DFT results

Q: What does r²SCAN+rVV10 with HSE06 band edges give for the Zn(10-10)–1L-BiOI interface (remark: this method failed a lab check: a barrier's change between two contacts, against spectra)?
A: The electron Schottky barrier is -0.405 eV.

Task: estimate the HSE06 + SOC result for the junction between In₀.₃₁₂₅Al₀.₄₃₇₅Ga₀.₂₅N and GaN (substrate: GaN(10−10)) (remark: this method failed a lab check: barrier for holes).
Answer: valence band discontinuity ΔEv (positive if higher in the first layer) -0.066 eV

Q: What does r²SCAN + SOC give for W₃MoTe₂Se₆ (space group #187) (remark: The undoped crystal's own electrons and holes change the coefficient by 10 μV/K or more up to 10¹⁸ per cm³ at 600 K and up to 10¹⁹ at 900 K, and the second set's often at heavier doping and lower temperature too. Those values, of which some even have their sign reversed, hang on the gap, and on giving electrons and holes the same relaxation time. r2SCAN usually makes a gap too narrow. HSE06 gives these bands a gap of 1.08 eV)?
A: The c-axis electrical conductivity per relaxation time σ/τ of the undoped material at 600 K is 0.00076 ×10¹⁸ per Ω m s and the c-axis electrical conductivity per relaxation time σ/τ of the undoped material at 900 K is 0.016 ×10¹⁸ per Ω m s.

Task: estimate the r2SCAN meta-GGA result for LaCuAuSi2 (space group I-4m2).
Answer: La-site Vzz 1.17 ×10²¹ V/m², La NQCC (absolute value) 5.82 MHz and highest nuclear quadrupole resonance frequency of lanthanum 1.25 MHz

Task: estimate the r2SCAN meta-GGA result for Sc₆NiRh₂ (space group #69).
Answer: electron population outside the atomic regions per formula unit 0.37

Task: estimate the r2SCAN meta-GGA result for Sc₃AuCN (space group #164).
Answer: total magnetic moment per atom 0.0 μB/atom

Task: estimate the r2SCAN meta-GGA result for Na2Ti2Sb2O (space group I4/mmm).
Answer: EFG asymmetry (Sb) 0.53

Task: estimate the r²SCAN + SOC result for NiRh₆Pt (space group #12).
Answer: m_orb(Ni) for M ∥ [1 0 0.44] 0.066 μ_B

Task: estimate the r2SCAN meta-GGA result for Rb₄RuO₅ (space group #5).
Answer: m*_DOS (electrons) 11 m₀, effective density of states for electrons at T = 300 K 9.4e+20 cm^-3, energy distance to the next-lowest conduction band with the same spin orientation 0.04 eV, effective mass of a hole (m*h) 31 m₀, valence band DOS mass 15 m₀ and Nv at 300 K 1.5e+21 cm^-3

Task: estimate the r2SCAN meta-GGA result for SrGaH5 (space group Pnma) (at 300 K).
Answer: b-axis lattice thermal conductivity of a single 100 nm grain 3.0 W/(m·K)

Q: What does r2SCAN meta-GGA give for Sc₂RhPt (space group #123)?
A: The Rh-site Vzz is 0.67 ×10²¹ V/m².

Task: estimate the HSE06 + SOC result for hole carriers in ordered Mg₀.₂Zn₀.₈Te (space group #156).
Answer: peak thermoelectric power factor per relaxation time at 300 K for a thermopower magnitude of 100 μV/K or more 3.2 ×10¹⁰ W/(m K² s)